First-principles data

phonons alone in PBEsol, at 300 K run on CoSn-type TlPt finished: 300 K mean free path of conduction electrons = 14.3 nm
phonons alone in PBEsol, at 300 K run on SrRh2P2 (strontium rhodium phosphide) [I4/mmm] finished: 300 K mean free path of conduction electrons = 4.4 nm
phonons alone in PBEsol, at 300 K run on Li3PdSi (lithium palladium silicide) [R3m] finished: 300 K mean free path of conduction electrons = 14.5 nm
phonons alone in PBEsol, at 300 K run on ScSiS [P4/nmm] finished: 300 K mean free path of conduction electrons = 10.0 nm
phonons alone in r2SCAN, at 300 K run on Mg-Pd compound MgPd [P4/mmm] finished: 300 K mean free path of conduction electrons = 29.4 nm
phonons alone in PBEsol, at 300 K run on LiPdSb (lithium palladium antimonide) [Cmcm] finished: 300 K mean free path of conduction electrons = 11.6 nm
phonons alone in PBEsol, at 300 K run on Nb3Os [Fm-3m] finished: 300 K mean free path of conduction electrons = 15.8 nm
phonons alone in PBEsol, at 300 K run on SrH (strontium hydride) [P-3m1] finished: 300 K mean free path of conduction electrons = 10.4 nm
phonons alone in PBEsol, at 300 K run on BaHg [Pm-3m] finished: 300 K mean free path of conduction electrons = 6.9 nm
phonons alone in PBEsol, at 300 K run on Li2NiAl3 [P-3m1] finished: 300 K mean free path of conduction electrons = 18.2 nm
phonons alone in r2SCAN, at 300 K run on Pd-Cu-Zn compound Pd2CuZn [P4/mmm] finished: 300 K mean free path of conduction electrons = 52.3 nm
phonons alone in r2SCAN, at 300 K run on Sc-W-Tc-Os compound ScWTcOs [Pmma] finished: 300 K mean free path of conduction electrons = 33.9 nm